gas-phase dissociative electron attachment e⁻ + InMe(tBu) → InMe + tBu⁻ by r²SCAN-D4//ωB97X-D3(BJ) (remark: not checked against measurements) -> thermochemical reaction threshold ΔE(0 K) 0.83 eV
gas-phase dissociative electron attachment e⁻ + Zn(CH2tBu)Cl → Zn(CH2tBu) + Cl⁻ by r²SCAN-D4//ωB97X-D3(BJ) (remark: not checked against measurements) -> thermochemical reaction threshold ΔE(0 K) 1.08 eV
gas-phase EI fragmentation ReOCl + e⁻ → [ReO]⁺ + Cl + 2e⁻ by ωB97M-V//ωB97X-D3(BJ) (remark: not checked against measurements; a ground state's spin is unsure) -> thermochemical reaction threshold ΔE(0 K) 13.35 eV
Mo(PF₃)⁻ + CO channel of dissociative attachment to Mo(CO)(PF₃) in the gas phase by B2GP-PLYP-D3(BJ)//ωB97X-D3(BJ) (remark: not checked against measurements; a ground state's spin is unsure) -> thermochemical reaction threshold ΔE(0 K) 1.23 eV
the gas-phase dissociative ionization e⁻ + Ti(OiPr)3 → Ti(OiPr)2 + OiPr⁺ (rearranged) + 2 e⁻ by ωB97M-V//ωB97X-D3(BJ) (remark: not checked against measurements) -> thermochemical reaction threshold ΔE(0 K) 10.22 eV
the gas-phase dissociative electron attachment e⁻ + CoH2Cl → CoH2⁻ + Cl by r²SCAN-D4//ωB97X-D3(BJ) (remark: not checked against measurements; a ground state's spin is unsure; a species has a lower, rearranged form) -> thermochemical reaction threshold ΔE(0 K) 1.20 eV
gas-phase dissociative ionization e⁻ + B(CH2SiMe3)Cl2 → BCl2⁺ + CH2SiMe3 + 2 e⁻ by ωB97M-V//ωB97X-D3(BJ) (remark: not checked against measurements) -> thermochemical reaction threshold ΔE(0 K) 11.95 eV
gas-phase dissociative electron attachment e⁻ + AlBr3(NCMe) → AlBr3⁻ + MeCN, NCMe: acetonitrile by B2GP-PLYP-D3(BJ)//ωB97X-D3(BJ) (remark: not checked against measurements) -> thermochemical reaction threshold ΔE(0 K) -0.28 eV
gas-phase dissociative ionization e⁻ + BCl2(dmp) → BCl(dmp)⁺ + Cl + 2 e⁻, dmp: 3-dimethylaminopropyl by r²SCAN-D4//ωB97X-D3(BJ) (remark: not checked against measurements) -> thermochemical reaction threshold ΔE(0 K) 9.62 eV
the gas-phase dissociative ionization e⁻ + n-C3F7 → C2F4⁺ + CF3 + 2 e⁻, parent molecule: heptafluoropropyl radical by ωB97M-V//ωB97X-D3(BJ) (remark: not checked against measurements) -> thermochemical reaction threshold ΔE(0 K) 11.57 eV
gas-phase dissociative electron attachment e⁻ + AlEtCl → AlEt + Cl⁻ by ωB97M-V//ωB97X-D3(BJ) (remark: not checked against measurements) -> thermochemical reaction threshold ΔE(0 K) -0.01 eV
gas-phase dissociative ionization e⁻ + AlMe2(NH2) → AlMe(NH2)⁺ + CH3 + 2 e⁻ by CCSD(T)//ωB97X-D3(BJ) (remark: not checked against measurements) -> thermochemical reaction threshold ΔE(0 K) 9.99 eV
gas-phase DEA channel ZrF(OH)<sub>3</sub> + e⁻ → ZrF(OH)<sub>2</sub>⁻ + OH by CCSD(T)//ωB97X-D3(BJ) (remark: not checked against measurements) -> thermochemical reaction threshold ΔE(0 K) 4.87 eV
the gas-phase dissociative ionization e⁻ + Zn(NMe2)2 → Zn(NMe2)⁺ + NMe2 + 2 e⁻ by r²SCAN-D4//ωB97X-D3(BJ) (remark: not checked against measurements) -> thermochemical reaction threshold ΔE(0 K) 9.89 eV
gas-phase dissociative electron attachment e⁻ + AlMe2(AsH3) → AlMe(AsH3)⁻ + CH3 by B2GP-PLYP-D3(BJ)//ωB97X-D3(BJ) (remark: not checked against measurements) -> thermochemical reaction threshold ΔE(0 K) 2.00 eV
gas-phase dissociative electron attachment e⁻ + ZrCp(NMe2) → Zr(NMe2) + Cp⁻ by r²SCAN-D4//ωB97X-D3(BJ) (remark: not checked against measurements; a ground state's spin is unsure) -> thermochemical reaction threshold ΔE(0 K) 2.79 eV